{"compound": "gaseous SrI", "system": "name: strontium monoiodide", "method": "ωB97M-V without VV10//ωB97X-D3(BJ)", "dipole moment [D]": 4.78}
{"compound": "gaseous Y(C12H19N2)(C5H5)2 (C12H19N2 has SMILES CC(C)[N-]C(NC(C)C)=C1C=CC=C1)", "system": "from the crystal with space group P21/c, 4 formula units per primitive cell", "method": "rev-vdW-DF2", "dipole moment [D]": 6.10, "mean Y-N bond length [Å]": 2.514, "mean Y-C bond length [Å]": 2.740}
{"compound": "gaseous SiCl2(OiPr)", "system": "name: dichloro(isopropoxo)silicon", "method": "ωB97M-V without VV10//ωB97X-D3(BJ)", "dipole moment [D]": 2.64}
{"compound": "gaseous Ta(C5H15N2Si)2(C6F5N)Cl (C5H15N2Si has SMILES CN(C)[N-][Si](C)(C)C, C6F5N has SMILES [N-2]c1c(F)c(F)c(F)c(F)c1F)", "system": "from the crystal with space group P21/c, 4 formula units per primitive cell", "method": "rev-vdW-DF2", "dipole moment [D]": 9.03, "mean Ta-Cl bond length [Å]": 2.379, "mean Ta-N bond length [Å]": 2.085}
{"compound": "gaseous c-C5F8", "system": "name: octafluorocyclopentene", "method": "ωB97M-V without VV10//ωB97X-D3(BJ)", "dipole moment [D]": 1.04, "mean static electronic polarizability [Å³]": 9.47}
{"compound": "gaseous Rh(iPr-amd)(cod)", "system": "cod: 1,5-cyclooctadiene, iPr-amd: N,N'-diisopropylacetamidinato", "method": "PBE0-D3(BJ)", "dipole moment [D]": 1.29, "HOMO energy [eV]": -5.32, "computed HOMO-LUMO gap [eV]": 4.81, "zero-point energy [kJ/mol]": 1123.2, "standard entropy at 298 K [J/(mol K)]": 625, "harmonic wavenumber of the strongest infrared band [cm-1]": 1563}
{"compound": "gaseous SiMe3(NCO)", "system": "name: (isocyanato)trimethylsilane", "method": "ωB97M-V without VV10//ωB97X-D3(BJ)", "dipole moment [D]": 3.19}
{"compound": "gaseous Al(allyl)Me2", "method": "PBE0-D3(BJ)", "dipole moment [D]": 0.71, "HOMO energy [eV]": -6.56, "computed HOMO-LUMO gap [eV]": 5.97, "zero-point energy [kJ/mol]": 370.7, "standard entropy at 298 K [J/(mol K)]": 398, "harmonic wavenumber of the strongest infrared band [cm-1]": 900}
{"compound": "gaseous AlMe(iBu)", "system": "name: isobutyl(methyl)aluminium", "method": "ωB97M-V without VV10//ωB97X-D3(BJ)", "dipole moment [D]": 0.50}
{"compound": "gaseous TiCl3(NHEt)", "method": "PBE0-D3(BJ)", "dipole moment [D]": 3.74, "HOMO energy [eV]": -7.95, "computed HOMO-LUMO gap [eV]": 5.01, "zero-point energy [kJ/mol]": 227.0, "standard entropy at 298 K [J/(mol K)]": 438, "harmonic wavenumber of the strongest infrared band [cm-1]": 515}
{"compound": "gaseous HfCp2Cl", "system": "name: chlorobis(cyclopentadienyl)hafnium", "method": "ωB97M-V without VV10//ωB97X-D3(BJ)", "dipole moment [D]": 3.20}
{"compound": "an isolated pair of neutral Zn and Cs atoms", "system": "lowest electronic state found, positive if the Cs end is positive", "method": "scalar-relativistic r2SCAN", "dipole moment (2.2 Å apart) [D]": 7.19, "dipole moment (2.4 Å apart) [D]": 7.41, "dipole moment (2.6 Å apart) [D]": 7.74, "dipole moment (2.8 Å apart) [D]": 8.14, "dipole moment (3 Å apart) [D]": -0.43, "dipole moment (3.25 Å apart) [D]": 0.34}
{"compound": "gaseous MoO(OB(OSiH3)2)Cl3", "method": "ωB97X-D3(BJ)", "dipole moment [D]": 3.47}
{"compound": "gaseous HfCl(OMe)3", "system": "name: chlorotrimethoxohafnium", "method": "ωB97M-V without VV10//ωB97X-D3(BJ)", "dipole moment [D]": 3.49}
{"compound": "Li + Pd system (two neutral atoms in free space)", "system": "lowest electronic state found, positive when Pd carries the partial positive charge", "method": "scalar-relativistic r2SCAN", "dipole moment (0.35 Å apart) [D]": -0.35, "dipole moment (0.4 Å apart) [D]": -0.35, "dipole moment (0.45 Å apart) [D]": -0.39, "dipole moment (0.5 Å apart) [D]": -0.45, "dipole moment (0.6 Å apart) [D]": -0.70, "dipole moment (0.7 Å apart) [D]": -1.25}
{"compound": "Cl + Nb system (two neutral atoms in free space)", "system": "lowest electronic state found, positive when Nb carries the partial positive charge", "method": "scalar-relativistic r2SCAN", "dipole moment (0.6 Å apart) [D]": -0.64, "dipole moment (0.7 Å apart) [D]": 2.31, "dipole moment (0.8 Å apart) [D]": 2.35, "dipole moment (0.9 Å apart) [D]": 1.20, "dipole moment (1 Å apart) [D]": 0.83, "dipole moment (1.1 Å apart) [D]": 0.81}
{"compound": "gaseous Ta(NH2)3", "system": "name: triamidotantalum", "method": "ωB97M-V without VV10//ωB97X-D3(BJ)", "dipole moment [D]": 0.17}
{"compound": "gaseous ZnCl2(NHMe2)", "method": "PBE0-D3(BJ)", "dipole moment [D]": 6.24, "HOMO energy [eV]": -8.05, "computed HOMO-LUMO gap [eV]": 7.24, "zero-point energy [kJ/mol]": 257.3, "standard entropy at 298 K [J/(mol K)]": 409, "harmonic wavenumber of the strongest infrared band [cm-1]": 440}
{"compound": "S + Zn system (two neutral atoms in free space)", "system": "lowest electronic state found, positive when Zn carries the partial positive charge", "method": "scalar-relativistic r2SCAN", "dipole moment (0.5 Å apart) [D]": -0.27, "dipole moment (0.6 Å apart) [D]": -0.76, "dipole moment (0.7 Å apart) [D]": -0.42, "dipole moment (0.8 Å apart) [D]": 0.15, "dipole moment (0.9 Å apart) [D]": 0.66, "dipole moment (1 Å apart) [D]": 1.13}
{"compound": "an isolated pair of neutral P and Pb atoms", "system": "lowest electronic state found, positive if the Pb end is positive", "method": "scalar-relativistic r2SCAN", "dipole moment (2.2 Å apart) [D]": 2.62}
{"compound": "Sr + Re system (two neutral atoms in free space)", "system": "lowest electronic state found, positive when Re carries the partial positive charge", "method": "scalar-relativistic r2SCAN", "dipole moment (0.8 Å apart) [D]": -0.16, "dipole moment (0.9 Å apart) [D]": -0.60, "dipole moment (1 Å apart) [D]": -0.39, "dipole moment (1.1 Å apart) [D]": -0.15, "dipole moment (1.2 Å apart) [D]": -0.13, "dipole moment (1.3 Å apart) [D]": -0.34}
{"compound": "Ca + Nb system (two neutral atoms in free space)", "system": "lowest electronic state found, positive when Nb carries the partial positive charge", "method": "scalar-relativistic r2SCAN", "dipole moment (1.2 Å apart) [D]": 0.53, "dipole moment (1.3 Å apart) [D]": 0.19, "dipole moment (1.4 Å apart) [D]": -0.53, "dipole moment (1.5 Å apart) [D]": -1.07, "dipole moment (1.6 Å apart) [D]": -1.54, "dipole moment (1.8 Å apart) [D]": -3.75}
{"compound": "gaseous TiCpBr2", "system": "name: dibromo(cyclopentadienyl)titanium", "method": "ωB97M-V without VV10//ωB97X-D3(BJ)", "dipole moment [D]": 3.95}
{"compound": "gaseous Sb(tBu)Cl2", "method": "PBE0-D3(BJ)", "dipole moment [D]": 3.31, "HOMO energy [eV]": -7.13, "computed HOMO-LUMO gap [eV]": 5.65, "zero-point energy [kJ/mol]": 324.0, "standard entropy at 298 K [J/(mol K)]": 425, "harmonic wavenumber of the strongest infrared band [cm-1]": 3023}
{"compound": "gaseous [Ga(OMe)]2", "method": "PBE0-D3(BJ)", "dipole moment [D]": 0.05, "HOMO energy [eV]": -5.82, "computed HOMO-LUMO gap [eV]": 4.99, "zero-point energy [kJ/mol]": 218.3, "standard entropy at 298 K [J/(mol K)]": 420, "harmonic wavenumber of the strongest infrared band [cm-1]": 1104}
{"compound": "Te + Os system (two neutral atoms in free space)", "system": "lowest electronic state found, positive when Os carries the partial positive charge", "method": "scalar-relativistic r2SCAN", "dipole moment (0.9 Å apart) [D]": -3.36, "dipole moment (1 Å apart) [D]": -2.51, "dipole moment (1.1 Å apart) [D]": -1.67, "dipole moment (1.2 Å apart) [D]": -1.15, "dipole moment (1.3 Å apart) [D]": -1.74, "dipole moment (1.4 Å apart) [D]": -1.00}
{"compound": "gaseous Cu2(C12H30N5Si2)2 (C12H30N5Si2 has SMILES CN(C)C(=N[Si](C)(C)C)N=C([N-][Si](C)(C)C)N(C)C)", "system": "from the crystal with space group C2/c, 2 formula units per primitive cell", "method": "rev-vdW-DF2", "dipole moment [D]": 2.77, "mean Cu-N bond length [Å]": 1.869}
{"compound": "gaseous GaHF2", "method": "ωB97X-D3(BJ)", "dipole moment [D]": 2.55}
{"compound": "gaseous Hf(NMe2)3(Me-amd)", "system": "Me-amd: N,N'-dimethylacetamidinato", "method": "PBE0-D3(BJ)", "dipole moment [D]": 3.21, "HOMO energy [eV]": -5.26, "computed HOMO-LUMO gap [eV]": 4.86, "zero-point energy [kJ/mol]": 983.0, "standard entropy at 298 K [J/(mol K)]": 701, "harmonic wavenumber of the strongest infrared band [cm-1]": 1615}
{"compound": "gaseous GaCl2Br", "method": "PBE0-D3(BJ)", "dipole moment [D]": 0.41, "HOMO energy [eV]": -9.01, "computed HOMO-LUMO gap [eV]": 6.79, "zero-point energy [kJ/mol]": 9.2, "standard entropy at 298 K [J/(mol K)]": 344, "harmonic wavenumber of the strongest infrared band [cm-1]": 462}
{"compound": "an isolated pair of neutral O and Rh atoms", "system": "lowest electronic state found, positive if the Rh end is positive", "method": "scalar-relativistic r2SCAN", "dipole moment (0.15 Å apart) [D]": -0.98, "dipole moment (0.2 Å apart) [D]": 0.58, "dipole moment (0.25 Å apart) [D]": 1.07, "dipole moment (0.3 Å apart) [D]": 1.16, "dipole moment (0.35 Å apart) [D]": 0.88, "dipole moment (0.4 Å apart) [D]": 0.38}
{"compound": "gaseous InCl2", "method": "PBE0-D3(BJ)", "dipole moment [D]": 2.57, "HOMO energy [eV]": -7.11, "computed HOMO-LUMO gap [eV]": 2.65, "zero-point energy [kJ/mol]": 4.5, "standard entropy at 298 K [J/(mol K)]": 312, "harmonic wavenumber of the strongest infrared band [cm-1]": 349}